VCr4Al, film, in (101) orientation,, ca. 8 Å thick, outermost chromium exchanged for iron by DFT (PBEsol) → E_vac − EF 4.38 eV
SrPt3 (R-3m), neutral strontium vacancy defect (Vac_Sr) (20-fold site), Pt-rich environment, 36 atoms per supercell by r2SCAN-L (remark: doubtful: it includes the strain energy of another functional's geometry) → formation energy 1.08 eV